r²SCAN+rVV10 run on low-cristobalite SiO2(101) with 4.9 NH2 per square nanometre, etch step (*O)3Si(NH2) + HF(g) + H2O(g) → (*O)3SiF + H2O(g) + NH3(g) (HF replacing NH2, with H2O as the proton's relay), 1.63 nm² cell (remark: the surface is metastable, as it has a lower form) finished: energy of the highest occupied state of the initial slab, referenced to vacuum = -5.93 eV, E_LUMO (slab, before reaction, vs. vacuum) = -0.50 eV, slab HOMO energy vs. vacuum after reaction, with any gas-phase product removed = -5.85 eV, lowest unoccupied orbital energy ε_LUMO of the slab relative to E_vac (post-step, any volatile product removed) = -0.68 eV